Task: estimate the PW91 result for wurtzite GaAs.
Answer: Debye temperature (elastic) 322.8 K
In experiments on GaAs (zincblende, F-43m), the Debye temperature is 344 K (300 K).

Q: What does MACE-MPA-0 (machine-learned potential) give for hexagonal C2 Hf1 Si1 (#186) (remark: doubtful: it relaxed to a cell whose proportions differ from the given one's by over 8%)?
A: The elastic stiffness c44 is 45.48 GPa.